First-principles data

NbRuCo (P63/mmc); MACE-MPA-0 (machine-learned potential); Hill shear modulus: 113.0 GPa; Hill Young's modulus E_H: 296.8 GPa; C11: 463.3 GPa; C12: 222.6 GPa; C13: 157.4 GPa; C33: 393.5 GPa
CdZn4Se2Te3 (R3m); PBEsol; Hill shear modulus: 22.03 GPa; Hill Young's modulus E_H: 57.86 GPa; C11: 83.92 GPa; C12: 34.91 GPa; C13: 32.42 GPa